When the etch step (*Ge)2GeF2 + H2O(g) → (*Ge)GeF2(OH) + *GeH (H2O breaking the Ge-Ge back bond; once the site has reacted with 1 HF) on Ge(111) with a single hydrogen atom chemisorbed on each first-layer germanium atom (A_cell = 1.25 nm²) is calculated with r²SCAN+rVV10 (remark: this method missed its lab check on barriers), the activation barrier (from the adsorbed state) is 1.50 eV, the transition-state energy (relative to the separated reactants) is 1.14 eV and the reverse barrier is 0.97 eV. When the reaction O-Sb(NMe2)2* + H2O + H2O → O-Sb(NMe2)(OH)* + HNMe2 + H2O (co-reactant's ligand exchange; following O-H* + Sb(NMe2)3 → O-Sb(NMe2)2* + HNMe2; the grafted Sb is bonded to one O of the surface) on silanol-terminated SiO2(101) in the α-cristobalite structure, α_OH = 4.9 OH/nm² (single silanols only) (in-plane supercell area 1.63 nm²) is calculated with RPBE//r²SCAN+rVV10 (remark: r2SCAN+rVV10 missed its lab check on barriers), the activation barrier (from the adsorbed state) is 0.67 eV, the transition-state energy (relative to the separated reactants) is 0.07 eV, the reverse barrier (from the adsorbed products) is 0.41 eV and the overall barrier (largest rise from any state to a later one, desorption included) is 0.67 eV.